Calculated properties

compound & space group & functional & remark & result \\
\hline
triclinic CuNi4O5 & P-1, #2 & r2SCAN+U+rVV10 & - & K0 211 GPa \\
Cs2LiTaO4 & Pm-3n & PBE0 & - & magnetization M 0.00 Bohr magnetons per atom \\
cubic V2CrFe & Fm-3m, #225 & PBEsol & - & bulk resistivity at room temperature 13.7 μΩ-cm \\
LiMnF3 & P-3c1 & r2SCAN+U & the magnetic order is undecided & maximum magnetic moment on an individual atom 4.21 μ_B; saturation magnetization 0.00 T; lowest energy among non-FM spin configurations, referenced to FM -2.6 meV per magnetic atom \\
tetragonal Mn2Co & I4/mmm, #139 & r2SCAN & - & mass per unit volume 7.45 g/cc; crystal binding energy relative to isolated atoms 3.96 eV atom⁻¹; DOS at the Fermi level 0.151 per eV per atom \\
tetragonal Al4SnSb2Se & I-42m, #121 & r2SCAN & - & magnetization M 0.00 Bohr magnetons per atom \\
NaPt2Cd3 & P6/mmm & r2SCAN & - & magnetization M 0.00 Bohr magnetons per atom \\
Ni7O8 & C2/m & r2SCAN+U & - & magnetization M 0.00 Bohr magnetons per atom \\